Simulation summary

At the ωB97M-V//r2SCAN+rVV10 level, the etch step (*Si)Ge(OH)3 + H2O(g) → *SiH + Ge(OH)4(g) (H2O breaking the last Ge-Si back bond) on Si(111) with one H bonded to every outermost Si atom (1.15 nm² supercell) (remark: not checked against measurements) shows an adsorption energy E_ads prior to reaction, with negative values for exothermic adsorption of -0.46 eV, a ΔE_rxn (separated reactants → separated products) of 0.24 eV, a ΔE from separated reactants to adsorbed products, prior to desorption of -0.03 eV and an energy to desorb the gaseous product of 0.27 eV.
At the ωB97M-V//r2SCAN+rVV10 level, the etch step (*N)3SiF + H2O(g) → (*N)2SiF(OH) + *NH (H2O breaking the Si-N back bond) on amorphous Si3N4 with 4.3 NH2 and 4.3 NH per nm² (Si site with initial d(Si–F) = 1.59 Å and d(Si–N) = 1.73, 1.76, 1.78 Å, 1.16 nm² supercell) (remark: not checked against measurements; one patch of a glass that a learned potential made; one site of one small amorphous model; the surface is metastable, as it has a lower form) shows an adsorption energy E_ads prior to reaction, with negative values for exothermic adsorption of -0.60 eV.